Calculated properties

Crystal & Space group & System & Functional & Remark & γ_surf [J/m²] \\
\hline
(10-10) Ba3Sc2Te2O12 surface & #187 & - & DFT (r2SCAN) & - & 0.83 \\
(10-14) Mg2Ni3Ga surface & #166 & spin-unpolarized & DFT (r2SCAN) & - & 1.82 \\
(010) SnGe3(SeO3)8 surface & #14 & - & r2SCAN+rVV10 & - & 0.95 \\
(42-1) Ag3SbTe4 surface & #12 & - & r2SCAN+rVV10 & - & 0.49 \\
(115) Y2Si3 surface & #38 & - & r2SCAN+rVV10 & - & 1.13 \\
(010) MnP-type RhGe surface & - & - & DFT (r2SCAN) & - & 1.57 \\
(1-11) In5Al7S18 surface & #1 & - & DFT (r2SCAN) & - & 0.50 \\
(110) Rh3In5SiTe surface & #42 & - & DFT-PBEsol & - & 1.10 \\
(021) CrB-type ZrAl surface & - & - & DFT (r2SCAN) & - & 1.94 \\
(112) Cu2NiAl surface & #51 & spin-unpolarized & DFT (r2SCAN) & - & 1.76 \\
(210) CuAu-ordered Ga0.5Al0.5As surface & #115 & - & DFT (r2SCAN) & - & 0.99 \\
(111) CaCu9In2 surface & #127 & - & DFT (r2SCAN) & - & 1.35 \\
(210) K2HgTe surface & #225 & - & r2SCAN+rVV10 & - & 0.39 \\
(111) Ni3GaN surface & #221 & spin-unpolarized & DFT (r2SCAN) & - & 1.51 \\
(110) WReAl2Ge2 surface & #99 & - & DFT (LDA) & - & 2.22 \\
(10-10) NdBN3H3 surface & #176 & - & DFT (r2SCAN) & - & 0.77 \\
Ga7AlSb8 & F-43m & (110) surface & r2SCAN+rVV10 & - & 0.70 \\
Sc3RuBr4 & Pnma & (102) surface & r2SCAN+rVV10 & - & 0.22 \\
(001) Os5ZnAl7 surface & #107 & - & DFT (r2SCAN) & - & 1.54 \\
Ta10Ni2Rh3 & Pnnm & (010) surface, no spin & DFT (r2SCAN) & - & 2.88 \\
(10-12) ScCuSb surface & #186 & - & DFT-PBEsol & - & 1.23 \\
(110) PdPtSe2 surface & #84 & - & DFT (r2SCAN) & - & 0.84 \\
(150) LaNiSi2 surface & #63 & spin-unpolarized & DFT (r2SCAN) & - & 1.35 \\
Sc2Ir3Ga & Cmmm & (010) surface & DFT (r2SCAN) & - & 2.05 \\
(100) Mg6Rh surface & #63 & - & DFT (r2SCAN) & - & 0.85 \\
(010) La10Cu7O22 surface & #65 & - & r2SCAN+U+rVV10 & - & 0.55 \\
(001) K3Gd3O5NH surface & #12 & - & DFT (r2SCAN) & may be polar & 0.73 \\
(310) CuGa15As15I surface & #8 & - & DFT (r2SCAN) & - & 0.60 \\
(130) LiHf2N3 surface & #71 & - & DFT (r2SCAN) & - & 1.39 \\
(001) BaHf2S4 surface & #11 & - & DFT (r2SCAN) & - & 0.58 \\
(01-18) Co3Al5O12 surface & #146 & spin-unpolarized & DFT (r2SCAN) & may be polar & 2.56 \\
(111) Y2Zr2O7 pyrochlore surface & - & - & DFT (r2SCAN) & - & 0.97 \\